With a collision-limit estimate on ωB97M(2)//PBE0-D3(BJ), we obtain for the gas-phase reaction Si(nPr)(OMe)3 → Si(nPr)(OMe)2 + OMe (remark: not checked against measurements) a maximum possible log10 k∞ at 200 °C, k∞ in s⁻¹ of -37.0, a maximum possible log10 k∞ at 300 °C, k∞ in s⁻¹ of -27.1 and a maximum possible log10 k∞ at 400 °C, k∞ in s⁻¹ of -20.2. Calculations on a Zn atom (bonded to 3 O; 3.82 Å from the defect) at an O vacancy (charge +2; the missing O was bonded to 3 In and 1 Ga; nearest metals In at 2.0 Å, Ga at 2.2 Å, In at 2.4 Å, In at 2.8 Å and Zn at 3.5 Å) in low-density amorphous InGaZnO$_4$ (4.75 g/cm³) with r2SCAN (remark: such values missed their lab check; a learned potential made the glass) yield a ⁶⁷Zn quadrupolar coupling constant C_Q of -45.7 MHz and an electric field gradient asymmetry parameter of 0.88. Calculations on 2D NbOBr$_2$ (monolayer, NbOI$_2$ prototype) (at -2% strain along the halogen-bridged axis with the other axis held, relaxed from a polar start) with r2SCAN+rVV10 (remark: not checked against measurements) yield a valence band maximum relative to the vacuum above (at 0.58 of the way from X to S) of -6.027 eV and an Y-point conduction-band minimum (CBM) measured from the upper-surface vacuum level of -4.869 eV. Calculations on lanthanum-doped HfO$_2$ in the polar Pca2_1 phase, La on 12.5% of cation sites with compensating V_O on 3.12% of O sites (zero external stress, one Hf$_{28}$La$_4$O$_{62}$ SQS supercell, one domain, index 1 for the long axis and 3 for the polar axis, pointing along P relative to fluorite) with r2SCAN+rVV10 (remark: not checked against measurements) yield an elastic stiffness C$_{11}$ of 317 GPa, an elastic stiffness C$_{22}$ of 366 GPa, an elastic stiffness C$_{33}$ of 370 GPa, an elastic stiffness C$_{23}$ of 136 GPa, an elastic stiffness C$_{13}$ of 128 GPa and an elastic stiffness C$_{12}$ of 127 GPa. Calculations on substitutional Hf on the W site in tungstenite (tungsten disulfide) [P6$_3$/mmc] with r2SCAN+rVV10 yield a hafnium Bader net charge at a total defect charge of 0 of 1.93 e, a hafnium Bader net charge at a total defect charge of -1 of 1.91 e and a hafnium Bader net charge at a total defect charge of -2 of 1.89 e. Calculations on polar orthorhombic (Pca21) Hf0.5Zr0.5O2 with Y on 6.25% of the cation sites and compensating vacancies on 1.56% of the O sites (clamped to the polar phase's (111) plane at 0% biaxial strain, in its own lowest orientation, one quasi-random Hf15Zr15Y2O63 cell) with PBEsol (remark: not checked against measurements) yield a shortest pseudocubic lattice parameter of 5.052 Å, an intermediate pseudocubic lattice parameter of 5.091 Å and a pseudocubic long-axis length of 5.247 Å. With HISS, we obtain for a stack of monoclinic ZrO2(001) on amorphous SiO2 (int. 2) (remark: one small model of the interface; the same calculation in HSE06 missed its lab check) a valence band offset (VBM of monoclinic ZrO2 less that of amorphous SiO2) of 0.69 eV and a conduction band offset (CBM of amorphous SiO2 less that of monoclinic ZrO2) of 1.82 eV. Calculations on substitutional P on the Si site complexed with an O vacancy in α-quartz silica [P3$_2$21] (most favourable atomic arrangement for each defect charge) with DD-r2SCAN (remark: not checked against measurements) yield a relaxation volume of the defect with charge +1, electron chemical potential at the VBM of -23.5 Å3, a trace of the relaxation volume tensor for q = +1, E$_F$ at the CBM of -2.8 Å3, a change in formation energy per unit tensile biaxial strain in the (001) plane for charge state +1 with the Fermi level at the valence band maximum of 95 meV/%, a rate of change of the formation energy with uniaxial-stress tensile strain along [100], q = +1, Fermi energy at the valence band edge, lowest value over orientations of 16 meV/% and a maximum strain derivative of the defect formation energy over orientations, uniaxial tension along [100], charge state +1, Fermi level at the VBM of 80 meV/%.